Simulation summary

Within HSE06, Nb$_{3}$PtS$_{6}$Se$_{2}$ (space group P3m1, trigonal) is found to have a D(E) averaged from about 0.4 eV below to about 0.4 eV above E$_{F}$ of 0.347 states/eV per atom. Within PBEsol, V$_{2}$WN$_{3}$ (space group P3, trigonal) (under biaxial strain of +2% in the (0001) plane) is found to have a D(E) averaged from about 0.4 eV below to about 0.4 eV above E$_{F}$ of 0.647 states/eV per atom, a strain energy of 15.50 meV/atom and an average of the two in-plane principal stresses (tension taken as positive) of 12.61 GPa. Within BEEF-vdW, Hf7NbC2N2 (space group Pmm2) is found to have a D(E) averaged from about 0.4 eV below to about 0.4 eV above E$_{F}$ of 0.479 states/eV per atom. ScNi3Ga2 (space group P63/mmc) (-3% uniaxial strain along [0001], other dimensions held) was studied in HSE06, where its D(E) averaged from about 0.4 eV below to about 0.4 eV above E$_{F}$ equals 0.326 states/eV per atom, its strain energy equals 8.004 meV/atom and its stress along the uniaxial loading direction (positive for tension) equals -6.858 GPa.